CoNi3B4 (Cm) was studied in DFT-LDA (remark: doubtful: it includes the strain energy of another functional's geometry), where its alloy formation enthalpy from the Cmcm parent compounds CoB and NiB equals -3.341 meV per atom.